DFT results

compound	space group	system	functional	remark	result
Zr2W2C3	R-3m	(11-20) surface, 7.8 Å film	HSE12s	doubtful: the cells may differ in a second way, such as a distortion that only some of them made, so their differences needn't come from the stated change	workfunction 3.4 eV
Au4MgIn7	Immm	close pair	r2SCAN meta-GGA	-	density of states within about 0.4 eV of the Fermi energy 0.312 states/eV per atom; energy of the pair relative to the two isolated defects 0.084 eV